Within r2SCAN meta-GGA, La3Au4Ga2 [C2/m] is found to have a permittivity at 633 nm (ε1) of -7.1 and a permittivity at 633 nm (ε2) of 15.